Computed values

r2SCAN+D3(BJ)-ATM predicts that C4H9Cl2F3O3PSSb (P21/c) (remark: doubtful: the cell isn't fully relaxed) has a reciprocal of the direction-averaged inverse hole effective mass of 3.306 m0.
mTASK predicts that SnBa3O4 (Amm2) has a reciprocal of the direction-averaged inverse hole effective mass of 0.720 m0 and a median optical transition energy of 9.287 eV.
PBEsol+D4 gives ZnCdMg2O4 (P3m1) (biaxially strained by -1.2% in the (0001) plane) a reciprocal of the direction-averaged inverse hole effective mass of 0.923 m0, a ΔE vs. the undeformed cell of 1.801 meV per atom and a mean in-plane stress (negative in compression) of -1.945 GPa.
r2SCAN predicts that Ta2BaS6 (C2/m) (biaxially strained by -1% in the (100) plane) has a reciprocal of the direction-averaged inverse hole effective mass of 0.583 m0, a ΔE vs. the undeformed cell of 1.610 meV per atom and a mean in-plane stress (negative in compression) of -0.891 GPa.
PBEsol predicts that Hf3Y4Si3O18 (Cm) has a reciprocal of the direction-averaged inverse hole effective mass of 1.593 m0.
rVV10 predicts that carbon ditelluride (CTe2) (Pbcn) (biaxially strained by +1.6% in the (001) plane) has a reciprocal of the direction-averaged inverse hole effective mass of 0.454 m0, a ΔE vs. the undeformed cell of 0.908 meV per atom and a mean in-plane stress (negative in compression) of 0.264 GPa.
GLLB-SC gives SiSeO (P31) a reciprocal of the direction-averaged inverse hole effective mass of 1.034 m0.
r2SCAN gives Cs2PbF2Br2Cl2 (Fmmm) (remark: doubtful) a reciprocal of the direction-averaged inverse hole effective mass of 1.305 m0.
r2SCAN gives AlGa3O6 (R3) (+3% biaxial strain in the (0001) plane) a reciprocal of the direction-averaged inverse hole effective mass of 1.675 m0, a ΔE vs. the undeformed cell of 25.74 meV per atom and a mean in-plane stress (negative in compression) of 14.28 GPa.
LDA predicts that C2N2Se (Pbca) (fixed C2N2S cell) has a reciprocal of the direction-averaged inverse hole effective mass of 1.739 m0.
LAK gives cadmium cyanamide (CdCN2) (P63/mmc) (remark: doubtful) a reciprocal of the direction-averaged inverse hole effective mass of 1.258 m0.
r2SCAN+D3(BJ) gives PdLi2Br6 (R-3) a reciprocal of the direction-averaged inverse hole effective mass of 1.062 m0, a GH of 10.42 GPa, a VRH Young's modulus of 26.31 GPa, a c11 of 45.74 GPa and a c12 of 11.83 GPa.
MS1 predicts that Mg2Zn3S5 (I-4m2) has a reciprocal of the direction-averaged inverse hole effective mass of 0.568 m0.
r2SCAN+rVV10 predicts that Nb2FeS6 (Cm) (+1.6% [010] uniaxial strain) (remark: doubtful) has a reciprocal of the direction-averaged inverse hole effective mass of 2.223 m0.
r2SCAN predicts that NbTaK2O6 (Imm2) (remark: doubtful) has a reciprocal of the direction-averaged inverse hole effective mass of 1.488 m0.
PBEsol+SOC gives Be4KAs3 (P4/mmm) (remark: doubtful: the gap is so narrow that the bands may be inverted) a reciprocal of the direction-averaged inverse hole effective mass of 0.245 m0.
HSE06+D3(BJ) predicts that C18H8B2N4O4 (P-1) (at 3 GPa) (remark: doubtful) has a reciprocal of the direction-averaged inverse hole effective mass of 0.891 m0.
PBEsol gives ZnMg4S5 (R3m) (under uniaxial strain of +1.5% in the [11-20] direction, other dimensions fixed) a reciprocal of the direction-averaged inverse hole effective mass of 0.656 m0, a ΔE vs. the undeformed cell of 1.346 meV per atom and an applied uniaxial stress (σ > 0 for tension) of 1.392 GPa.
r2SCAN gives SnCdPb2S4 (R-3m) a reciprocal of the direction-averaged inverse hole effective mass of 0.327 m0, a GH of 26.69 GPa, a VRH Young's modulus of 70.21 GPa, a c11 of 94.52 GPa and a c12 of 47.76 GPa.
TASK predicts that double perovskite La2MgGeO6 (biaxially strained by -1% in the (0001) plane) (remark: doubtful) has a reciprocal of the direction-averaged inverse hole effective mass of 1.740 m0.
SCAN gives HSbS2 (C2/m) (remark: doubtful) a reciprocal of the direction-averaged inverse hole effective mass of 0.758 m0.
r2SCAN predicts that Li2MgSiS4 (Aem2) (remark: doubtful: the gap is so narrow that the bands may be inverted) has a reciprocal of the direction-averaged inverse hole effective mass of 1.108 m0.
LMBJ gives HgAg2GeSSe3 (Cm) (remark: doubtful) a reciprocal of the direction-averaged inverse hole effective mass of 0.387 m0.
PBEsol gives InAlMgGeO6 (R3) (remark: doubtful) a reciprocal of the direction-averaged inverse hole effective mass of 1.855 m0.
r2SCAN gives AlIn5As2P4 (P1) (biaxially strained by +0.5% in the (010) plane) a reciprocal of the direction-averaged inverse hole effective mass of 0.212 m0, a ΔE vs. the undeformed cell of 0.446 meV per atom and a mean in-plane stress (negative in compression) of 0.572 GPa.
HLE17 gives C2H4N2O2 (P21/c) (at 1.5 GPa) (remark: doubtful) a reciprocal of the direction-averaged inverse hole effective mass of 3.176 m0.
v2-sregTM predicts that AgGaSe2 (Ibam) has a reciprocal of the direction-averaged inverse hole effective mass of 0.911 m0.
r2SCAN predicts that SbInF6 (R-3) (biaxially strained by -0.75% in the (0001) plane) (remark: doubtful) has a reciprocal of the direction-averaged inverse hole effective mass of 1.742 m0.
LDA gives MgCu2SiSSe3 (Cm) a reciprocal of the direction-averaged inverse hole effective mass of 0.380 m0.
WC gives orthorhombic tridymite (silica) (C2221) (-2% [100] uniaxial strain) (remark: doubtful) a reciprocal of the direction-averaged inverse hole effective mass of 2.529 m0.
AK13 gives Ba3ZrTi2O9 (Amm2) (+1% biaxial strain in the (001) plane, other dimensions held) (remark: doubtful) a reciprocal of the direction-averaged inverse hole effective mass of 1.746 m0.
mTASK gives CdZnNaKSbAs (P3m1) a reciprocal of the direction-averaged inverse hole effective mass of 0.155 m0.